Simulation summary

1. LaSmRh4Si4 in Cmmm, -1% biaxial strain in the (010) plane: PBEsol+U N(E) within ~0.2 eV of E_F 0.437 states/eV per atom, DOS spin polarization near E_F 3.13 %
2. WMo2ReS8, freestanding sheet, -2% uniaxial strain along a shortest lattice vector: r²SCAN+rVV10 N(E) within ~0.2 eV of E_F 0.435 states/eV per atom
3. Sc4Co3 in No. 166: DFT (LDA) N(E) within ~0.2 eV of E_F 0.599 states/eV per atom
4. Ta2W3Mo2 in No. 166: HSE12s N(E) within ~0.2 eV of E_F 0.319 states/eV per atom
5. UCo4Sn in No. 216: r²SCAN+SOC N(E) within ~0.2 eV of E_F 1.079 states/eV per atom
6. SbNiH6 in R-3, at 3 GPa: DFT (LDA) N(E) within ~0.2 eV of E_F 0.200 states/eV per atom
7. CmPt2 in Fd-3m: DFT-PBEsol N(E) within ~0.2 eV of E_F 0.502 states/eV per atom, maximum site-projected spin moment 6.692 μ_B
8. ZnLa2C2 in No. 139, on the lattice of MgLa2C2: DFT-PBEsol N(E) within ~0.2 eV of E_F 0.684 states/eV per atom
9. PdAgBr6 in No. 12, +1% biaxial strain in the (001) plane: r²SCAN+D3(BJ) N(E) within ~0.2 eV of E_F 0.350 states/eV per atom, strain-induced change in total energy 0.390 meV per atom, mean in-plane stress σ_∥ (positive = tensile) 0.260 GPa
10. IrNiCu2Ag3 in No. 8: DFT-HSE06 N(E) within ~0.2 eV of E_F 0.383 states/eV per atom
11. FeCo2Ni in No. 123: r²SCAN-L N(E) within ~0.2 eV of E_F 0.805 states/eV per atom, average Fermi velocity 3.702 10⁵ m/s, DOS spin polarization near E_F -63.02 %, maximum site-projected spin moment 2.700 μ_B
12. Ti2FeIr2PdTl2 in No. 115: DFT (LDA) N(E) within ~0.2 eV of E_F 0.454 states/eV per atom